Calculated properties

Compound; System; Method; Remark; Result
gaseous GaClI2; name: chlorodiiodogallium; PBE0-D3(BJ)//ωB97X-D3(BJ); "not checked against measurements; probably a little low, as the bonds to iodine come out too short"; "EA_vert 0.88 eV; E(neutral) − E(anion) at the anion's equilibrium geometry 3.04 eV"
gaseous YH; name: yttrium monohydride; B2GP-PLYP-D3(BJ)//ωB97X-D3(BJ); "not checked against measurements; spin-contaminated"; "EA_vert 0.11 eV; electron affinity E(optimized neutral) − E(optimized anion) 0.17 eV; E(neutral) − E(anion) at the anion's equilibrium geometry 0.21 eV"
gaseous ZnBrI; name: bromoiodozinc; ωB97M-V//ωB97X-D3(BJ); "not checked against measurements; probably a little low, as the bonds to iodine come out too short"; "EA_vert 0.34 eV; E(neutral) − E(anion) at the anion's equilibrium geometry 2.35 eV"
gaseous MnI(CO)3; name: tricarbonyliodomanganese; B2GP-PLYP-D3(BJ)//ωB97X-D3(BJ); "not checked against measurements; a ground state's spin is unsure; spin-contaminated; probably a little low, as the bonds to iodine come out too short"; EA_vert 1.38 eV
gaseous B(CF3); name: (trifluoromethyl)boron; CCSD(T)//ωB97X-D3(BJ); not checked against measurements; "EA_vert 0.75 eV; electron affinity E(optimized neutral) − E(optimized anion) 0.96 eV; E(neutral) − E(anion) at the anion's equilibrium geometry 1.15 eV"
gaseous CoF(CO)2; name: dicarbonylfluorocobalt; PBE0-D3(BJ)//ωB97X-D3(BJ); "not checked against measurements; the double hybrid and the other functionals disagree"; EA_vert 1.30 eV
gaseous MnMe(CO)3; name: tricarbonyl(methyl)manganese; B2GP-PLYP-D3(BJ)//ωB97X-D3(BJ); "not checked against measurements; the double hybrid and the other functionals disagree; a ground state's spin is unsure; spin-contaminated"; "EA_vert 0.31 eV; electron affinity E(optimized neutral) − E(optimized anion) 0.72 eV"
gaseous AlH2I; name: dihydridoiodoaluminium; ωB97M-V//ωB97X-D3(BJ); not checked against measurements; "EA_vert 0.24 eV; electron affinity E(optimized neutral) − E(optimized anion) 0.78 eV; E(neutral) − E(anion) at the anion's equilibrium geometry 1.62 eV"
gaseous NiO2; name: nickel dioxide; ωB97M-V//ωB97X-D3(BJ); "not checked against measurements; unsure, as CCSD(T) disagrees; a ground state's spin is unsure"; "EA_vert 2.98 eV; electron affinity E(optimized neutral) − E(optimized anion) 3.17 eV"
gaseous HfI4; name: hafnium tetraiodide; CCSD(T)//ωB97X-D3(BJ); "not checked against measurements; probably a little low, as the bonds to iodine come out too short"; "EA_vert 1.13 eV; E(neutral) − E(anion) at the anion's equilibrium geometry 1.80 eV"
gaseous GeFI2; name: fluorodiiodogermyl radical; PBE0-D3(BJ)//ωB97X-D3(BJ); "not checked against measurements; probably a little low, as the bonds to iodine come out too short"; "EA_vert 2.91 eV; E(neutral) − E(anion) at the anion's equilibrium geometry 3.94 eV"
gaseous WOS2; name: oxodisulfidotungsten; B2GP-PLYP-D3(BJ)//ωB97X-D3(BJ); not checked against measurements; "EA_vert 3.13 eV; electron affinity E(optimized neutral) − E(optimized anion) 3.41 eV; E(neutral) − E(anion) at the anion's equilibrium geometry 4.13 eV"
gaseous CuCl(py); name: chloro(pyridine)copper; PBE0-D3(BJ)//ωB97X-D3(BJ); not checked against measurements; "EA_vert 0.60 eV; electron affinity E(optimized neutral) − E(optimized anion) 0.88 eV; E(neutral) − E(anion) at the anion's equilibrium geometry 0.98 eV"
gaseous LaI2; name: lanthanum diiodide; CCSD(T)//ωB97X-D3(BJ); "not checked against measurements; spin-contaminated; probably a little low, as the bonds to iodine come out too short"; EA_vert 1.39 eV
gaseous MoO(NH2); name: amidooxomolybdenum; B2GP-PLYP-D3(BJ)//ωB97X-D3(BJ); "not checked against measurements; spin-contaminated"; "EA_vert 0.72 eV; electron affinity E(optimized neutral) − E(optimized anion) 0.82 eV; E(neutral) − E(anion) at the anion's equilibrium geometry 0.79 eV"
gaseous GeI4; name: germanium tetraiodide; CCSD(T)//ωB97X-D3(BJ); "not checked against measurements; probably a little low, as the bonds to iodine come out too short"; "EA_vert 1.69 eV; E(neutral) − E(anion) at the anion's equilibrium geometry 2.82 eV"